Calculations on GaBi (space group Pm-3m, #221) with DFT (PBEsol) yield a formation energy from the elements of 0.10 eV atom⁻¹. Calculations on Sr2PbTiO6 (space group Amm2) with DFT-LDA yield a formation energy from the elements of -2.75 eV atom⁻¹. Calculations on ordered Hf0.5Zr0.25Ti0.25N (space group P2/m, #10) with PET-OMat-S (machine-learned potential) yield a formation energy from the elements of -1.79 eV atom⁻¹. Calculations on Sb2Se8I (space group I422, #97) with DFT (PBE) yield a formation energy from the elements of 0.05 eV atom⁻¹. Calculations on YFeB4 (space group Pbam, #55) with DFT (PBE) yield a formation energy from the elements of -0.62 eV atom⁻¹. Calculations on PbGe5C2 (space group P3m1, #156) with MACE-MPA-0 (machine-learned potential) (remark: doubtful: it includes the strain energy of another functional's geometry) yield a formation energy from the elements of 0.47 eV atom⁻¹. Calculations on skutterudite CeFe4P12 with DFT-LDA yield a formation energy from the elements of -0.84 eV atom⁻¹. With DFT (PBEsol), we obtain for NaRhGe3 (space group I4mm, #107) a formation energy from the elements of -0.23 eV atom⁻¹.